Simulation summary

Within PBE, the point defect V_C[0] (site 1 of 2) in epsilon-CW2 (27-atom cell, C-rich) (remark: doubtful: it includes the strain energy of another functional's geometry) is found to have a formation enthalpy of 0.5 eV.
Within vdW-DF-cx, the (11-20) surface of SrSi2 in P-3m1 (5.9 Å film) (remark: doubtful) is found to have a density of electronic states g(E) within roughly 0.2 eV on either side of the Fermi level of 0.510 states/eV per atom.
Within PBE, ordered Zn0.5Hg0.5Se0.5Te0.5 in Pmm2 is found to have a calculated E_gap (HOMO-LUMO) of 0.000 eV.
Within LDA, Al2CuRu (110) in P4/mmm (8.7 Å film) (remark: doubtful: it includes the strain energy of another functional's geometry) is found to have a surface energy of 2.0 J/m^2.
Within RPBE, AlAs6GaIn4 in Cm (remark: doubtful: it includes the strain energy of another functional's geometry) is found to have an E_f of -0.3 eV atom⁻¹.
Within LDA, cubic Y2O3 in Ia-3 (remark: doubtful: it includes the strain energy of another functional's geometry) is found to have an E_f of -4.0 eV atom⁻¹. In the lab, it shows a formation enthalpy of -1905.3 kJ/mol (298 K).
A two-dimensional crystal of ordered In0.5Ga0.5Se in R3m (2 layers) was studied in PBE0@PBE, where its calculated E_gap equals 2.4 eV.
Within RPBE, rutile GeO2 (100) in P4_2/mnm (6.7 Å film) (remark: doubtful: it includes the strain energy of another functional's geometry) is found to have a surface energy of 0.5 J/m^2.
Within optB88-vdW, the (0001) surface of Ni3Sn in P63/mmc (6.4 Å film) (remark: doubtful: it includes the strain energy of another functional's geometry) is found to have a surface energy of 1.7 J/m^2.
Within PBE, zinc-blende ClCu (110) (9.4 Å film) is found to have an ionization potential of 5.4 eV.
Within PBEsol, a neutral Mg interstitial in Mg4AlSb in R-3m (24-atom cell) is found to have a largest displacement of a host atom of 0.243 angstrom.
A two-dimensional crystal of Ag2Cl6Re in R-3 (1 layer) was studied in LDA (remark: doubtful: it includes the strain energy of another functional's geometry), where its E_f equals -0.6 eV atom⁻¹.